First-principles data

- Ti3C2N (space group P-3m1), +2.4% uniaxial strain along [1-100]: GFN1-xTB (tight binding) strain-induced change in total energy 5.633 meV/atom, σ_uniaxial (tensile > 0) 7.525 GPa